formula  space group  functional  enthalpy of formation [eV/atom]
Ge₅SiSn₂  P3m1  DFT-PBE  0.08